Computed values

## Li₃Y₂AgSi₄ (P4̄m2)
r2SCAN meta-GGA results
magnetization M: 0.00 μ_B/atom

## LuAlB₄ (Cmmm)
PBEsol, Reuss's bound at 300 K results
Reuss-averaged bulk modulus at 300 K (PBEsol): 176.9 GPa

## CsKHfCl₆ (P2₁/m)
r2SCAN meta-GGA results
D_calc: 3.46 g/cc
decomposition energy (negative if stable): 7 meV/atom
atomization energy per atom: 4.04 eV per atom

## Na₅SbS₄Cl₂ (Amm2)
r2SCAN+rVV10 results
magnetization M: 0.00 μ_B/atom

## Y2PtZn (Fm-3m)
r2SCAN, for the best-conducting or the mean polarisation results
ħω_p of the lowest plasmon (most conductive polarisation or polarisation average): 12.11 eV

## RbAlS₂ (I4/mcm)
r2SCAN+rVV10 results
D_calc: 3.01 g/cc
decomposition energy (negative if stable): 67 meV/atom
atomization energy per atom: 4.16 eV per atom

## PdSiSe (P2₁3)
DFT-LDA results
magnetization M: 0.00 μ_B/atom

## TbSc₄S₅ (I4/m)
PBEsol with the coupling to phonons results
γ: 20.97 mJ/(mol K²)